DFT results

At the HSE06 with spin–orbit coupling level, In0.6875Ga0.3125As/In0.75Ga0.25As0.875P0.125 on InP(001) shows a conduction band offset of In0.75Ga0.25As0.875P0.125 with respect to In0.6875Ga0.3125As of 0.037 eV, a valence band offset of In0.6875Ga0.3125As with respect to In0.75Ga0.25As0.875P0.125 of 0.050 eV, a calculated energy gap of In0.6875Ga0.3125As of 0.477 eV and a calculated energy gap of In0.75Ga0.25As0.875P0.125 of 0.565 eV.
At the HSE06 with spin–orbit coupling level, Ge/Si1−xGex (x = 0.59375) grown on Si(001) shows a conduction band offset of Si0.40625Ge0.59375 with respect to Ge of -0.181 eV, a valence band offset of Ge with respect to Si0.40625Ge0.59375 of 0.439 eV, a calculated energy gap of Ge of 0.455 eV and a calculated energy gap of Si0.40625Ge0.59375 of 0.713 eV.
According to HSE06 with spin–orbit coupling, In0.75Ga0.25As0.25Sb0.75/In0.1875Al0.3125Ga0.5Sb grown on InAs(001) has a conduction band offset of In0.1875Al0.3125Ga0.5Sb with respect to In0.75Ga0.25As0.25Sb0.75 of 0.699 eV, a valence band offset of In0.75Ga0.25As0.25Sb0.75 with respect to In0.1875Al0.3125Ga0.5Sb of 0.113 eV, a calculated energy gap of In0.75Ga0.25As0.25Sb0.75 of 0.110 eV and a calculated energy gap of In0.1875Al0.3125Ga0.5Sb of 0.923 eV.
At the HSE06 with spin–orbit coupling level, Si1−xGex (x = 0.25)/Ge grown on Si0.75Ge0.25(001) shows a conduction band offset of Ge with respect to Si0.75Ge0.25 of 0.348 eV, a valence band offset of Si0.75Ge0.25 with respect to Ge of -0.784 eV, a calculated energy gap of Si0.75Ge0.25 of 1.020 eV and a calculated energy gap of Ge of 0.583 eV.